MS0 predicts that YScN2 [Cmmm] has a CBM effective mass of 0.22 m_0.
r2SCAN meta-GGA gives CaMgSe2 [Cmcm] a CBM effective mass of 0.31 m_0.
DFT-LDA gives Pb₃CdS₄ [R-3m, rhombohedral] (remark: doubtful) a CBM effective mass of 0.23 m_0.
HISS gives ordered Cu₂ZnSi₀.₅Ge₀.₅S₄ [Pm, monoclinic] a CBM effective mass of 0.29 m_0.
HSE06 hybrid DFT predicts that LiZrIrPb [F-43m, cubic] has a CBM effective mass of 4.50 m_0.
optB88-vdW predicts that Na₂H₂SSe [Pm, monoclinic] has a CBM effective mass of 0.31 m_0.
r2SCAN meta-GGA predicts that NaCaP [P4/nmm, tetragonal] has a CBM effective mass of 0.38 m_0.
r2SCAN meta-GGA gives MgSn₂P₂ [Cmc2₁, orthorhombic] (remark: doubtful) a CBM effective mass of 0.26 m_0.
r2SCAN meta-GGA gives ordered In₀.₂Ga₀.₄Al₀.₄As [R3m, rhombohedral] a CBM effective mass of 0.07 m_0.
GLLB-SC gives ordered Mg₀.₂₅Cd₀.₂₅Hg₀.₅Se [I-42m, tetragonal] a CBM effective mass of 0.08 m_0.
r2SCAN meta-GGA predicts that Na₆OS₂ [P-3m1, trigonal] has a CBM effective mass of 0.30 m_0.
WC predicts that Sr₂YLuAg₂Se₆ [Cm, monoclinic] has a CBM effective mass of 0.39 m_0.
r2SCAN+SOC predicts that Sc₂YGaN₄ [C2/m, monoclinic] has a CBM effective mass of 0.36 m_0.
OFR2 gives ordered MgSiP₀.₅As₁.₅ [C2, monoclinic] a CBM effective mass of 0.35 m_0.
optB88-vdW predicts that LaSbS₂F₂ [Pmn2₁, orthorhombic] has a CBM effective mass of 0.56 m_0.
HLE16 gives Ba₂AgAs [R-3m, rhombohedral] a CBM effective mass of 0.50 m_0.
r2SCAN meta-GGA gives Sc₆AlN₇ [I4/mmm, tetragonal] a CBM effective mass of 0.24 m_0.
DFT (PBEsol) predicts that Li2YSbTe3Se [Pm] (remark: doubtful) has a CBM effective mass of 0.40 m_0.
DFT-LDA predicts that ordered Na₀.₇₅Li₀.₂₅Cl₀.₅I₀.₅ [C2, monoclinic] has a CBM effective mass of 0.38 m_0.
r2SCAN+rVV10 predicts that SnPbMg₂SeTe₃ [Pm, monoclinic] (remark: doubtful) has a CBM effective mass of 0.25 m_0.
M11-L predicts that KCaCoH₆ [F-43m, cubic] has a CBM effective mass of 0.97 m_0.
TPSS gives ordered Rb₀.₅K₀.₅AuC₂ [P-4m2, tetragonal] a CBM effective mass of 0.36 m_0.
r2SCAN meta-GGA gives ordered K₀.₇₅Rb₀.₂₅ClF [Amm2, orthorhombic] a CBM effective mass of 1.70 m_0.
TASK gives RbAgS [P4/nmm, tetragonal] a CBM effective mass of 0.36 m_0.